Calculated properties

With r2SCAN meta-GGA, we obtain for zirconium aluminum carbide (Zr4Al3C6) [P63/mmc, hexagonal] a cell volume per atom of 12.3 Å³/atom.
With DFT (PBE), we obtain for magnesium cadmium oxide (Mg5CdO6) [C2/m, monoclinic] ((001) plane strained biaxially by -0.75%) (remark: doubtful) a hole conductivity effective mass (directional harmonic mean) of 3.129 mₑ.
Calculations on copper manganese antimonide (CuMnSb) [I-4m2, tetragonal] (uniaxial strain ∥ [100]: -4.5%, transverse dimensions constant) with revTPSS yield a total magnetic moment per atom of 0.00 μB per atom.
Calculations on C1 Ge1 Si1 Sn1 [Cm, monoclinic] (at a pressure of 5 GPa) with PET-MAD-S 1.6 (machine-learned potential) yield a cell volume per atom of 17.1 Å³/atom.
With r2SCAN meta-GGA, we obtain for BaAl2HfO6 [I-42m] a cell volume per atom of 10.7 Å³/atom.
Calculations on titanium vanadium oxide (TiVO4) [Cmmm, orthorhombic] with optB88-vdW yield a total magnetic moment per atom of 0.17 μB per atom.
Calculations on cubic Laves phase Au2Pb ((110) plane strained biaxially by +3.6%, remaining dimensions unchanged) with WC yield a calculated energy band gap of 0.00 eV. In experiments on unstrained Au2Pb (Fd-3m), the band gap is 0 eV (a metal, no gap).
Calculations on GeSiO4 [C2] with PBE0 yield a calculated smallest direct gap of 6.700 eV.
With GLLB-SC, we obtain for LiBiSeTe [Pmn21] (+2% uniaxial strain along [001]) an effective mass of electrons of 0.31 mₑ.
Calculations on the Ti-Pt-Al compound Ti2PtAl5 [P2, monoclinic] with PET-OMat-S (machine-learned potential) yield a lowest optical phonon frequency at Γ (imaginary shown as negative) of 68.94 1/cm.
With DFT (PBEsol), we obtain for B2 NiMn [Pm-3m, cubic] a total magnetic moment per atom of 2.15 μB per atom.
Calculations on tin germanide (SnGe) [Pmm2, orthorhombic] (uniaxially strained by -1% along [010]) with DFT (PBE) (remark: doubtful) yield a density of states within about 0.2 eV of the Fermi energy of 0.096 states/eV per atom.